Calculated properties

Calculations on the (110) surface plane of Ru2Rh2NiAl5 (P4mm) (4.2 Å thick layer) with GAM (remark: doubtful: it includes the strain energy of another functional's geometry) yield a surface formation energy of 2.59 J m-2. With r2SCAN+rVV10, we obtain for the (100) surface plane of ScZrSi (P4/nmm) (4.0 Å thick layer) a surface formation energy of 1.69 J m-2. With r2SCAN, we obtain for the (100) surface plane of Ag2AlBSe4 (I-4) (8.6 Å thick layer) (remark: doubtful: it includes the strain energy of another functional's geometry) a surface formation energy of 0.66 J m-2. Calculations on the (010) surface of In2GaAl2As5 (Imm2) (8.3 Å film) with r2SCAN yield a surface formation energy of 0.69 J m-2. With HISS, we obtain for the (110) surface plane of MgWRh2 (P4/mmm) (6.1 Å thick layer) (remark: doubtful: it includes the strain energy of another functional's geometry) a surface formation energy of 2.23 J m-2. Calculations on the (100) surface plane of ordered In0.4Ga0.4Al0.2Sb (I-4m2) (8.9 Å thick layer) with r2SCAN+D3(BJ) (remark: doubtful: it includes the strain energy of another functional's geometry) yield a surface formation energy of 0.62 J m-2. With LDA, we obtain for the (001) surface plane of Sc2W2C3 (C2/m) (5.2 Å thick layer) (remark: doubtful: it includes the strain energy of another functional's geometry) a surface formation energy of 2.54 J m-2. Calculations on the (100) surface plane of CaPdMnGe2 (I-4m2) (6.2 Å thick layer) with HSE06 (remark: doubtful: it includes the strain energy of another functional's geometry) yield a surface formation energy of 1.17 J m-2. With HSE06, we obtain for the (001) surface plane of alpha-cristobalite silica (P4_12_12) (12.3 Å thick layer) a surface formation energy of 2.14 J m-2. In the lab, SiO2 (phase not stated) shows a mean surface energy of 0.287 J/m². Calculations on the (11-20) surface plane of B4PAs2Sb (R3m) (5.1 Å thick layer) with r2SCAN+rVV10 yield a surface formation energy of 1.61 J m-2. Calculations on the (010) surface plane of Zr3NbN3 (Cmcm) (9.0 Å thick layer) with HSE06 (remark: doubtful: it includes the strain energy of another functional's geometry) yield a surface formation energy of 1.61 J m-2. With HSE03, we obtain for the (110) surface plane of MgScZr2 (P4mm) (11.1 Å thick layer) (remark: doubtful: it includes the strain energy of another functional's geometry) a surface formation energy of 1.37 J m-2.